Relaxed structures from a DFT study of these cases:
- P on Ge's site with added H near the interface of pseudomorphic Si0.5Ge0.5 on Si(001)
- P on Ge's site near the interface of pseudomorphic Si0.5Ge0.5 on Si(001)

They can include metastable forms and reference structures, such as a clean host or a free molecule. Learned potentials proposed many of the starting structures, and made any amorphous part.

A periodic cell (Ge59HPSi180, charge +1, net moment 1 μB), relaxed in r2SCAN:
241
Lattice="12.174 0 0 0 12.174 0 0 0 33.1968" pbc="T T T"
Ge 7.901 0.594 0.698
Si 11.581 1.817 0.683
Si 3.034 3.02 0.738
Si 6.664 4.263 0.678
Ge 10.336 5.471 0.674
Ge 1.824 6.67 0.722
Si 5.455 7.963 0.695
Ge 9.107 9.162 0.709
Ge 0.618 10.311 0.706
Si 4.258 11.57 0.732
Ge 0.013 0.018 2.116
Si 3.637 1.203 2.117
Ge 7.237 2.449 2.112
Ge 10.983 3.627 2.103
Si 2.399 4.814 2.114
Ge 6.059 6.105 2.055
Ge 9.772 7.316 2.132
Si 1.213 8.496 2.126
Si 4.879 9.76 2.101
Si 8.466 10.96 2.132
Si 1.847 0.608 3.52
Si 5.429 1.788 3.517
Ge 9.112 3.04 3.521
Si 0.611 4.255 3.521
Ge 4.213 5.474 3.498
Ge 7.883 6.725 3.522
Si 11.621 7.879 3.519
Ge 3.04 9.149 3.507
Si 6.666 10.36 3.514
Ge 10.305 11.554 3.508
Ge 1.205 2.424 4.94
Ge 4.841 3.615 4.936
Si 0.005 6.062 4.885
Si 3.623 7.304 4.893
Si 7.266 8.554 4.89
Ge 10.977 9.699 4.904
Si 2.447 10.996 4.91
Si 6.055 12.168 4.901
Ge 9.705 1.208 4.986
Ge 8.476 4.87 4.958
Si 7.829 0.61 6.317
Si 6.662 4.218 6.341
Ge 10.373 5.475 6.339
Ge 1.823 6.659 6.305
Ge 5.446 7.905 6.275
Ge 9.104 9.078 6.309
Ge 0.625 10.407 6.339
Si 4.241 11.596 6.284
Si 11.557 1.808 6.366
Si 3.017 3.053 6.358
Ge 3.626 1.219 7.748
Si 7.23 2.407 7.698
Si 10.968 3.62 7.709
Si 2.447 4.85 7.734
Ge 6.046 6.052 7.729
Ge 1.181 8.508 7.743
Ge 4.829 9.771 7.694
Ge 8.519 10.971 7.699
Si 12.162 0.034 7.778
Si 9.702 7.273 7.751
Ge 9.1 3.005 9.047
Si 5.46 1.861 9.139
Ge 0.608 4.237 9.132
Si 4.221 5.446 9.141
Si 7.88 6.705 9.087
Ge 6.679 10.358 9.137
Si 10.355 11.513 9.105
Si 1.786 0.625 9.171
Ge 11.503 7.883 9.194
Ge 3.013 9.152 9.174
Ge 9.667 1.139 10.489
Si 4.801 3.639 10.521
Ge 8.435 4.86 10.455
Si 10.902 9.746 10.549
Si 2.387 11.001 10.531
Ge 6.078 0.049 10.557
Si 1.238 2.446 10.576
Si 0.036 6.045 10.57
Ge 3.644 7.266 10.573
Ge 7.297 8.491 10.554
Ge 11.531 1.75 11.9
Ge 6.631 4.217 11.942
Ge 10.283 5.499 11.872
Si 9.12 9.155 11.948
Ge 0.566 10.393 11.927
Ge 4.197 11.599 11.946
Si 7.905 0.585 11.99
Si 3.034 3.052 11.964
Si 1.811 6.654 11.974
Si 5.479 7.884 11.96
P 10.546 3.519 13.09
Si 3.63 1.255 13.345
Si 7.272 2.393 13.34
Ge 1.221 8.515 13.336
Ge 4.884 9.728 13.333
Si 8.551 10.957 13.348
Si 2.502 4.884 13.358
Ge 6.079 6.088 13.401
Ge 9.706 7.325 13.384
Si 12.137 12.172 13.41
H 11.806 3.942 14.051
Ge 1.825 0.625 14.745
Si 9.036 3.038 14.722
Ge 5.452 1.822 14.776
Si 4.259 5.472 14.804
Si 7.913 6.676 14.789
Ge 11.565 7.952 14.801
Ge 3.069 9.087 14.792
Ge 6.729 10.376 14.764
Si 10.341 11.543 14.755
Si 0.912 4.369 14.967
Ge 9.758 1.23 16.132
Si 8.555 4.875 16.136
Si 6.091 0.005 16.189
Si 4.885 3.673 16.177
Si 3.671 7.266 16.2
Ge 7.325 8.504 16.193
Si 10.952 9.785 16.191
Ge 2.45 10.958 16.2
Ge 1.284 2.442 16.255
Ge 0.049 6.133 16.255
Si 7.905 0.622 17.544
Si 6.727 4.263 17.519
Si 11.569 1.846 17.579
Si 3.133 3.054 17.615
Si 10.344 5.459 17.56
Si 1.89 6.733 17.627
Si 5.472 7.901 17.57
Si 9.164 9.145 17.57
Si 0.592 10.361 17.572
Si 4.3 11.574 17.577
Si 0.004 0.014 18.929
Si 7.318 2.446 18.909
Si 10.959 3.658 18.939
Si 6.114 6.079 18.912
Si 9.759 7.305 18.915
Si 4.883 9.738 18.927
Si 8.534 10.973 18.914
Si 3.697 1.214 18.954
Si 2.467 4.876 18.952
Si 1.234 8.555 18.951
Si 1.841 0.619 20.284
Si 5.513 1.834 20.302
Si 9.133 3.046 20.289
Si 0.623 4.266 20.289
Si 4.296 5.48 20.297
Si 7.931 6.702 20.278
Si 11.58 7.91 20.287
Si 3.061 9.155 20.302
Si 6.712 10.353 20.28
Si 10.353 11.576 20.287
Si 1.228 2.439 21.648
Si 8.532 4.877 21.646
Si 3.671 7.313 21.645
Si 7.32 8.526 21.641
Si 10.963 9.742 21.64
Si 6.109 0.001 21.652
Si 9.745 1.222 21.652
Si 4.89 3.656 21.66
Si 0.014 6.089 21.651
Si 2.447 10.974 21.657
Si 7.927 0.608 23.016
Si 11.574 1.831 23.006
Si 3.054 3.049 23.007
Si 6.712 4.268 23.015
Si 10.359 5.48 23.006
Si 1.843 6.7 23.004
Si 5.494 7.922 23.005
Si 9.141 9.133 23.006
Si 0.614 10.353 23.003
Si 4.275 11.578 23.009
Si 0.004 0.003 24.366
Si 3.661 1.226 24.369
Si 7.316 2.437 24.371
Si 10.964 3.655 24.368
Si 2.444 4.874 24.366
Si 6.096 6.094 24.369
Si 9.748 7.306 24.366
Si 1.224 8.526 24.362
Si 4.878 9.746 24.364
Si 8.531 10.955 24.372
Si 1.831 0.615 25.723
Si 5.486 1.832 25.727
Si 9.14 3.044 25.73
Si 0.615 4.268 25.726
Si 4.268 5.481 25.726
Si 7.922 6.698 25.729
Si 11.572 7.917 25.726
Si 3.049 9.135 25.72
Si 6.701 10.349 25.727
Si 10.354 11.567 25.731
Si 6.089 0.001 27.084
Si 9.743 1.218 27.092
Si 1.221 2.441 27.084
Si 4.876 3.655 27.087
Si 8.526 4.868 27.089
Si 0.002 6.091 27.088
Si 3.652 7.307 27.08
Si 7.306 8.522 27.087
Si 10.959 9.74 27.089
Si 2.438 10.961 27.079
Si 7.91 0.609 28.445
Si 11.572 1.829 28.446
Si 3.047 3.048 28.444
Si 6.699 4.258 28.45
Si 10.35 5.479 28.448
Si 1.828 6.702 28.446
Si 5.476 7.908 28.439
Si 9.128 9.133 28.448
Si 0.615 10.354 28.441
Si 4.261 11.567 28.44
Si 0.011 0.003 29.805
Si 3.649 1.218 29.802
Si 7.298 2.428 29.812
Si 10.959 3.651 29.808
Si 2.438 4.874 29.804
Si 6.078 6.082 29.804
Si 9.729 7.303 29.805
Si 1.217 8.531 29.803
Si 4.866 9.735 29.792
Si 8.517 10.961 29.808
Si 1.834 0.605 31.175
Si 5.463 1.826 31.171
Si 9.129 3.037 31.163
Si 0.617 4.255 31.162
Si 4.257 5.478 31.176
Si 7.896 6.695 31.164
Si 11.558 7.919 31.152
Si 3.046 9.133 31.162
Si 6.681 10.348 31.157
Si 10.352 11.573 31.154
Si 9.76 1.219 32.524
Si 1.229 2.433 32.536
Si 4.839 3.644 32.543
Si 8.479 4.853 32.51
Si 0 6.09 32.492
Si 3.661 7.316 32.526
Si 7.271 8.521 32.518
Si 10.947 9.746 32.503
Si 2.466 10.956 32.533
Si 6.05 12.162 32.52

A periodic cell (Ge59HPSi180, charge +2), relaxed in r2SCAN:
241
Lattice="12.174 0 0 0 12.174 0 0 0 33.1968" pbc="T T T"
Ge 7.91 0.591 0.694
Si 11.591 1.815 0.68
Si 3.044 3.019 0.736
Si 6.675 4.263 0.676
Ge 10.345 5.466 0.667
Ge 1.835 6.667 0.718
Si 5.467 7.961 0.69
Ge 9.12 9.159 0.701
Ge 0.63 10.306 0.705
Si 4.269 11.569 0.731
Ge 0.026 0.016 2.112
Si 3.652 1.203 2.114
Ge 7.25 2.448 2.107
Ge 10.997 3.626 2.1
Si 2.415 4.815 2.113
Ge 6.074 6.107 2.053
Ge 9.787 7.312 2.125
Si 1.232 8.492 2.125
Si 4.896 9.757 2.096
Si 8.483 10.955 2.123
Si 1.864 0.602 3.513
Si 5.446 1.787 3.513
Ge 9.128 3.034 3.512
Si 0.628 4.251 3.517
Ge 4.232 5.472 3.497
Ge 7.905 6.72 3.518
Si 11.637 7.869 3.51
Ge 3.065 9.136 3.506
Si 6.689 10.35 3.504
Ge 10.32 11.55 3.502
Ge 1.228 2.42 4.933
Ge 4.867 3.617 4.936
Si 0.027 6.059 4.883
Si 3.655 7.297 4.904
Si 7.287 8.55 4.889
Ge 10.992 9.689 4.894
Si 2.47 10.988 4.899
Si 6.086 12.162 4.884
Ge 9.724 1.205 4.982
Ge 8.496 4.863 4.954
Si 7.849 0.607 6.314
Si 3.042 3.049 6.35
Si 6.69 4.215 6.345
Ge 10.393 5.469 6.33
Ge 1.846 6.651 6.305
Ge 5.486 7.889 6.289
Ge 9.129 9.065 6.306
Ge 0.646 10.389 6.318
Si 4.28 11.574 6.256
Si 11.58 1.802 6.355
Ge 3.687 1.204 7.707
Si 7.258 2.405 7.705
Si 10.998 3.616 7.701
Si 2.474 4.845 7.736
Ge 1.204 8.503 7.741
Ge 4.861 9.767 7.689
Ge 8.535 10.964 7.692
Si 0.014 0.019 7.754
Ge 6.095 6.038 7.758
Si 9.721 7.26 7.751
Ge 9.137 3.011 9.046
Si 1.857 0.568 9.097
Si 5.487 1.856 9.14
Ge 0.629 4.226 9.13
Si 4.25 5.437 9.144
Si 7.938 6.679 9.132
Ge 6.704 10.355 9.143
Si 10.389 11.487 9.084
Ge 11.522 7.865 9.183
Ge 3.047 9.136 9.162
Ge 9.687 1.13 10.479
Si 1.344 2.396 10.492
Si 4.83 3.635 10.527
Ge 8.504 4.828 10.526
Si 10.91 9.727 10.543
Si 2.432 10.986 10.518
Ge 6.113 0.056 10.566
Si 0.06 6.041 10.575
Ge 3.671 7.259 10.569
Ge 7.312 8.486 10.562
Ge 11.74 1.41 11.661
Si 9.116 9.19 11.95
Ge 0.601 10.342 11.89
Ge 4.227 11.604 11.948
Si 7.937 0.612 12.012
Si 3.058 3.041 11.962
Ge 6.645 4.231 11.958
Ge 10.344 5.549 11.955
Si 1.832 6.653 11.958
Si 5.487 7.889 11.965
H 11.21 2.768 12.877
Si 2.398 4.85 13.344
Ge 4.887 9.731 13.339
Si 3.68 1.265 13.351
Si 7.358 2.446 13.355
Ge 6.026 6.084 13.413
Ge 9.664 7.379 13.4
Ge 1.22 8.487 13.351
Si 8.553 10.979 13.359
Si 0.02 12.101 13.423
P 10.853 3.948 13.652
Ge 1.862 0.633 14.746
Ge 5.512 1.85 14.782
Si 9.062 3.121 14.845
Si 0.623 4.335 14.82
Si 4.179 5.452 14.799
Si 7.867 6.686 14.802
Ge 11.535 7.982 14.811
Ge 3.064 9.094 14.796
Ge 6.725 10.39 14.773
Si 10.343 11.569 14.755
Si 6.085 0.016 16.196
Ge 9.747 1.24 16.162
Ge 1.189 2.463 16.193
Si 4.857 3.683 16.177
Si 8.482 4.924 16.215
Ge 12.166 6.131 16.239
Si 3.644 7.263 16.199
Ge 7.302 8.518 16.206
Si 10.937 9.812 16.204
Ge 2.443 10.962 16.212
Si 7.887 0.628 17.559
Si 11.549 1.846 17.603
Si 3.062 3.075 17.564
Si 6.662 4.287 17.563
Si 10.308 5.486 17.592
Si 1.851 6.722 17.606
Si 5.443 7.908 17.573
Si 9.145 9.161 17.579
Si 0.579 10.373 17.58
Si 4.288 11.588 17.581
Si 12.165 0.017 18.946
Si 3.648 1.238 18.925
Si 7.291 2.458 18.918
Si 10.935 3.67 18.949
Si 2.438 4.88 18.944
Si 6.074 6.104 18.941
Si 9.737 7.33 18.939
Si 1.206 8.55 18.939
Si 4.861 9.747 18.929
Si 8.514 10.982 18.927
Si 1.825 0.628 20.291
Si 5.471 1.847 20.288
Si 9.109 3.056 20.297
Si 0.603 4.274 20.294
Si 4.258 5.49 20.306
Si 7.906 6.716 20.291
Si 11.564 7.923 20.3
Si 3.035 9.155 20.294
Si 6.69 10.358 20.285
Si 10.335 11.584 20.297
Si 6.078 0.013 21.642
Si 9.726 1.232 21.657
Si 1.21 2.448 21.652
Si 4.868 3.665 21.66
Si 8.513 4.888 21.652
Si 12.173 6.098 21.657
Si 3.644 7.323 21.651
Si 7.3 8.539 21.653
Si 10.948 9.753 21.652
Si 2.429 10.977 21.655
Si 7.902 0.617 23.01
Si 11.557 1.839 23.01
Si 3.037 3.055 23.011
Si 6.693 4.274 23.016
Si 10.343 5.488 23.011
Si 1.824 6.709 23.014
Si 5.473 7.927 23.009
Si 9.126 9.141 23.013
Si 0.601 10.363 23.01
Si 4.257 11.58 23.009
Si 12.166 0.012 24.37
Si 3.648 1.23 24.369
Si 7.301 2.444 24.37
Si 10.952 3.663 24.371
Si 2.432 4.881 24.37
Si 6.083 6.1 24.371
Si 9.736 7.313 24.371
Si 1.21 8.535 24.369
Si 4.865 9.751 24.367
Si 8.515 10.966 24.37
Si 1.821 0.62 25.726
Si 5.475 1.835 25.727
Si 9.129 3.048 25.73
Si 0.605 4.273 25.728
Si 4.259 5.485 25.728
Si 7.911 6.702 25.73
Si 11.561 7.923 25.73
Si 3.039 9.141 25.724
Si 6.69 10.353 25.728
Si 10.341 11.574 25.73
Si 6.082 0.006 27.084
Si 9.737 1.224 27.092
Si 1.216 2.446 27.086
Si 4.87 3.658 27.087
Si 8.519 4.872 27.089
Si 12.171 6.097 27.09
Si 3.646 7.311 27.081
Si 7.301 8.527 27.087
Si 10.951 9.748 27.09
Si 2.432 10.967 27.081
Si 7.907 0.611 28.445
Si 11.569 1.832 28.446
Si 3.044 3.05 28.444
Si 6.695 4.259 28.449
Si 10.346 5.481 28.447
Si 1.825 6.704 28.446
Si 5.473 7.911 28.439
Si 9.124 9.136 28.448
Si 0.61 10.358 28.441
Si 4.257 11.57 28.441
Si 0.011 0.007 29.805
Si 3.65 1.221 29.802
Si 7.298 2.431 29.811
Si 10.959 3.654 29.807
Si 2.439 4.877 29.803
Si 6.079 6.085 29.802
Si 9.73 7.305 29.803
Si 1.218 8.535 29.801
Si 4.867 9.738 29.791
Si 8.518 10.964 29.807
Si 11.562 7.918 31.148
Si 1.838 0.606 31.174
Si 5.466 1.827 31.171
Si 9.131 3.036 31.16
Si 0.621 4.254 31.16
Si 4.26 5.479 31.174
Si 7.9 6.695 31.16
Si 3.049 9.134 31.16
Si 6.684 10.348 31.155
Si 10.356 11.573 31.153
Si 9.767 1.22 32.523
Si 1.237 2.434 32.535
Si 4.846 3.647 32.542
Si 8.486 4.854 32.506
Si 0.008 6.091 32.489
Si 3.669 7.317 32.523
Si 7.28 8.522 32.513
Si 10.959 9.745 32.499
Si 2.474 10.957 32.532
Si 6.056 12.163 32.517

A periodic cell (Ge59HPSi180, charge +2), relaxed in r2SCAN:
241
Lattice="12.174 0 0 0 12.174 0 0 0 33.1968" pbc="T T T"
Ge 7.905 0.598 0.694
Si 11.586 1.823 0.678
Si 3.04 3.024 0.736
Si 6.671 4.269 0.679
Ge 10.341 5.475 0.672
Ge 1.83 6.675 0.72
Si 5.46 7.968 0.695
Ge 9.111 9.167 0.707
Ge 0.622 10.314 0.701
Si 4.263 11.576 0.729
Ge 0.022 0.025 2.109
Si 3.649 1.21 2.115
Ge 7.246 2.454 2.11
Ge 10.993 3.633 2.101
Si 2.411 4.822 2.112
Ge 6.072 6.114 2.056
Ge 9.783 7.322 2.13
Si 1.222 8.503 2.123
Si 4.887 9.768 2.098
Si 8.473 10.966 2.129
Si 1.855 0.62 3.511
Si 5.441 1.796 3.517
Ge 9.122 3.049 3.515
Si 0.622 4.266 3.516
Ge 4.225 5.482 3.496
Ge 7.895 6.742 3.524
Si 11.631 7.889 3.516
Ge 3.047 9.161 3.503
Si 6.671 10.374 3.511
Ge 10.313 11.57 3.499
Si 6.07 0.006 4.905
Ge 1.221 2.437 4.934
Ge 4.856 3.624 4.936
Si 0.021 6.074 4.882
Si 3.639 7.316 4.886
Si 7.28 8.576 4.892
Ge 10.989 9.716 4.895
Si 2.461 11.013 4.902
Ge 9.717 1.22 4.983
Ge 8.488 4.881 4.953
Si 7.845 0.626 6.32
Si 6.678 4.23 6.341
Ge 10.385 5.491 6.328
Ge 1.842 6.669 6.301
Ge 5.458 7.927 6.269
Ge 9.117 9.12 6.309
Ge 0.631 10.44 6.323
Si 4.251 11.612 6.281
Si 11.572 1.824 6.357
Si 3.032 3.061 6.354
Si 7.248 2.421 7.705
Si 10.988 3.639 7.7
Si 2.47 4.859 7.732
Ge 6.053 6.066 7.721
Si 9.709 7.297 7.728
Ge 1.218 8.543 7.712
Ge 4.841 9.788 7.691
Ge 8.547 11.009 7.728
Si 0.004 0.058 7.779
Ge 3.643 1.232 7.75
Ge 9.129 3.026 9.043
Si 5.478 1.873 9.141
Ge 0.625 4.243 9.124
Si 4.241 5.454 9.146
Si 7.884 6.751 9.068
Ge 11.507 7.963 9.136
Ge 6.686 10.388 9.135
Si 10.384 11.585 9.142
Si 1.801 0.637 9.17
Ge 3.03 9.167 9.176
Ge 8.439 4.88 10.437
Si 4.839 3.65 10.527
Si 0.1 6.124 10.489
Si 2.404 11.013 10.535
Ge 6.096 0.07 10.567
Ge 9.707 1.219 10.559
Si 1.275 2.458 10.582
Ge 3.659 7.273 10.573
Ge 7.289 8.518 10.552
Si 10.913 9.785 10.551
Ge 10.249 5.878 11.623
Si 9.103 9.224 11.927
Ge 0.592 10.366 11.928
Si 7.922 0.613 12.003
Ge 11.621 1.753 11.978
Si 3.073 3.045 11.963
Ge 6.66 4.236 11.962
Si 1.825 6.654 11.974
Si 5.481 7.892 11.964
Ge 4.218 11.603 11.951
H 10.678 4.539 12.864
Si 2.41 4.832 13.345
Ge 1.226 8.496 13.342
Ge 4.887 9.729 13.34
Si 3.678 1.258 13.357
Si 7.366 2.429 13.357
Ge 6.028 6.08 13.407
Ge 9.664 7.403 13.39
Si 8.554 10.989 13.368
Si 0.011 12.122 13.425
P 11.058 3.374 13.653
Ge 1.869 0.597 14.756
Ge 5.516 1.835 14.784
Si 9.112 3.001 14.84
Si 0.67 4.221 14.826
Si 4.188 5.437 14.8
Si 7.881 6.649 14.785
Ge 11.559 7.939 14.798
Ge 3.072 9.071 14.798
Ge 6.733 10.368 14.774
Si 10.362 11.529 14.767
Ge 9.743 1.158 16.209
Ge 1.248 2.407 16.24
Si 4.871 3.664 16.178
Si 8.544 4.868 16.166
Ge 12.159 6.053 16.196
Si 3.654 7.241 16.197
Ge 7.318 8.484 16.197
Si 10.947 9.762 16.202
Ge 2.454 10.93 16.217
Si 6.093 12.168 16.199
Si 6.705 4.253 17.529
Si 7.882 0.579 17.59
Si 11.565 1.808 17.611
Si 3.103 3.043 17.595
Si 10.323 5.447 17.586
Si 1.848 6.673 17.577
Si 5.458 7.877 17.569
Si 9.155 9.124 17.579
Si 0.587 10.337 17.578
Si 4.299 11.558 17.583
Si 3.673 1.201 18.943
Si 7.302 2.432 18.919
Si 2.449 4.855 18.944
Si 6.102 6.067 18.922
Si 9.749 7.293 18.934
Si 1.212 8.504 18.924
Si 4.876 9.715 18.927
Si 8.521 10.935 18.942
Si 10.949 3.635 18.95
Si 0.002 12.154 18.953
Si 1.836 0.597 20.294
Si 5.49 1.821 20.299
Si 9.12 3.029 20.298
Si 0.614 4.247 20.294
Si 4.278 5.464 20.294
Si 7.918 6.685 20.289
Si 11.573 7.892 20.296
Si 3.042 9.118 20.282
Si 6.696 10.323 20.297
Si 10.343 11.552 20.303
Si 3.66 7.295 21.645
Si 2.438 10.942 21.65
Si 6.093 12.159 21.649
Si 9.734 1.205 21.658
Si 1.22 2.421 21.653
Si 4.875 3.642 21.66
Si 8.523 4.861 21.653
Si 0.007 6.071 21.657
Si 7.309 8.504 21.657
Si 10.958 9.722 21.652
Si 7.912 0.593 23.016
Si 11.565 1.816 23.011
Si 3.044 3.034 23.011
Si 6.7 4.253 23.016
Si 10.351 5.466 23.012
Si 1.835 6.685 23.008
Si 5.48 7.902 23.012
Si 9.134 9.116 23.015
Si 0.61 10.337 23.009
Si 4.264 11.555 23.007
Si 3.653 1.207 24.367
Si 7.306 2.424 24.371
Si 10.958 3.642 24.372
Si 2.438 4.861 24.37
Si 6.088 6.078 24.374
Si 9.743 7.291 24.373
Si 1.22 8.512 24.367
Si 4.873 9.731 24.368
Si 8.524 10.943 24.373
Si -0.001 12.164 24.369
Si 1.825 0.604 25.725
Si 5.478 1.817 25.726
Si 9.132 3.033 25.73
Si 0.609 4.257 25.729
Si 4.261 5.469 25.73
Si 7.915 6.686 25.732
Si 11.568 7.906 25.73
Si 3.045 9.124 25.724
Si 6.696 10.337 25.729
Si 10.348 11.557 25.731
Si 9.74 1.209 27.092
Si 1.219 2.432 27.086
Si 4.872 3.643 27.087
Si 8.522 4.858 27.091
Si 0 6.082 27.091
Si 3.65 7.298 27.083
Si 7.304 8.512 27.088
Si 10.956 9.732 27.09
Si 2.436 10.952 27.081
Si 6.086 12.166 27.084
Si 7.908 0.603 28.445
Si 11.569 1.823 28.446
Si 3.045 3.041 28.445
Si 6.696 4.25 28.45
Si 10.347 5.472 28.449
Si 1.826 6.696 28.448
Si 5.475 7.902 28.441
Si 9.126 9.127 28.449
Si 0.612 10.348 28.441
Si 4.259 11.561 28.441
Si 0.011 0 29.804
Si 3.65 1.214 29.802
Si 7.299 2.424 29.812
Si 10.96 3.647 29.808
Si 2.44 4.87 29.805
Si 6.079 6.077 29.804
Si 9.73 7.298 29.805
Si 1.218 8.528 29.803
Si 4.867 9.73 29.792
Si 8.518 10.956 29.807
Si 1.835 0.605 31.173
Si 5.465 1.826 31.171
Si 9.13 3.035 31.162
Si 0.619 4.253 31.161
Si 4.259 5.477 31.176
Si 7.897 6.693 31.164
Si 11.559 7.917 31.151
Si 3.048 9.132 31.161
Si 6.682 10.346 31.156
Si 10.353 11.572 31.152
Si 9.765 1.22 32.522
Si 1.236 2.434 32.535
Si 4.845 3.646 32.543
Si 8.485 4.854 32.509
Si 0.006 6.09 32.491
Si 3.667 7.318 32.525
Si 7.276 8.522 32.517
Si 10.952 9.746 32.501
Si 2.47 10.958 32.531
Si 6.054 12.163 32.517
